Calculated properties

formula; symmetry; method; enthalpy of formation [eV per atom]
rhombohedral ReNaCl6; #148; r²SCAN; -1.11